Li3Al2 [R-3m] was studied in r2SCAN, where its resistivity temperature coefficient α at 300 K equals 0.40 % per K, its ρ(77 K) equals 1.0 uOhm cm, its resistivity of a 8 nm nanowire along the most favorable of the three axes at 300 K equals 28 uOhm cm, its 300 K current-weighted mean free path of conduction electrons equals 17 nm, its transport relaxation time τ_tr (Drude model, 300 K) equals 16 fs and its electronic thermal conductivity from the Wiedemann–Franz law at 300 K equals 69 W m⁻¹ K⁻¹.